DFT results

an isolated pair of neutral Mn and Kr atoms, lowest electronic state found, relative to the separate atoms; scalar-relativistic CCSD(T) (remark: not checked against measurements); V(r = 2.6 Å): 0.730 eV; V(r = 2.8 Å): 0.465 eV; V(r = 3 Å): 0.293 eV; V(r = 3.25 Å): 0.159 eV; V(r = 3.5 Å): 0.082 eV; V(r = 3.75 Å): 0.040 eV